DFT results

orthorhombic GaB₇N₈ (Imm2, no. 44), at 1 GPa by DFT-LDA -> conduction-band effective mass 0.52 m₀